AlB4C4Li (space group P21/c) | diffusion Monte Carlo on cohesion (with LDA's fixed nodes, against r2SCAN) | DMC correction to E_coh: -0.10 eV per atom
B46C13 (space group P1) | diffusion Monte Carlo on cohesion (with LDA's fixed nodes, against r2SCAN) | DMC correction to E_coh: -0.11 eV per atom
Cs4(CN)I3 (space group R3m) | diffusion Monte Carlo on cohesion (with LDA's fixed nodes, against r2SCAN) | DMC correction to E_coh: 0.11 eV per atom
lithium hexafluoroarsenate (space group R-3) | diffusion Monte Carlo on cohesion (with LDA's fixed nodes, against r2SCAN) | DMC correction to E_coh: 0.06 eV per atom
chalcopyrite magnesium silicon nitride (space group I-42d) | diffusion Monte Carlo on cohesion (with LDA's fixed nodes, against r2SCAN) | DMC correction to E_coh: -0.03 eV per atom
B6Mg3O14Zr (space group Cm) | diffusion Monte Carlo on cohesion (with LDA's fixed nodes, against r2SCAN) | DMC correction to E_coh: -0.05 eV per atom
NaLiS (space group P4/nmm) | diffusion Monte Carlo on cohesion (with LDA's fixed nodes, against r2SCAN+rVV10) | DMC correction to E_coh: -0.04 eV per atom
BaCdFP (space group P4/nmm) | diffusion Monte Carlo on cohesion (with LDA's fixed nodes, against r2SCAN) | DMC correction to E_coh: -0.14 eV per atom
boron subarsenide (space group Cmce) | diffusion Monte Carlo on cohesion (with LDA's fixed nodes, against r2SCAN+rVV10) | DMC correction to E_coh: -0.25 eV per atom
cristobalite-type BAsO4 (space group I-4) | diffusion Monte Carlo on cohesion (with LDA's fixed nodes, against r2SCAN) | DMC correction to E_coh: 0.07 eV per atom
F2HO4PZr (space group C2/m) | diffusion Monte Carlo on cohesion (with LDA's fixed nodes, against r2SCAN+rVV10) | DMC correction to E_coh: -0.11 eV per atom
ilmenite-type lithium metaarsenate | diffusion Monte Carlo on cohesion (with LDA's fixed nodes, against r2SCAN) | DMC correction to E_coh: 0.09 eV per atom
Mg3Be4P4S (space group R-3m) | diffusion Monte Carlo on cohesion (with LDA's fixed nodes, against r2SCAN+rVV10) | DMC correction to E_coh: -0.31 eV per atom
B2BeC2 (space group Cc) | diffusion Monte Carlo on cohesion (with LDA's fixed nodes, against r2SCAN) | DMC correction to E_coh: -0.13 eV per atom
tellurium dioxide (space group P212121) | diffusion Monte Carlo on cohesion (with LDA's fixed nodes, against r2SCAN+rVV10) | DMC correction to E_coh: -0.37 eV per atom
C3Sc4 (space group I-43d) | diffusion Monte Carlo on cohesion (with LDA's fixed nodes, against r2SCAN) | DMC correction to E_coh: -0.18 eV per atom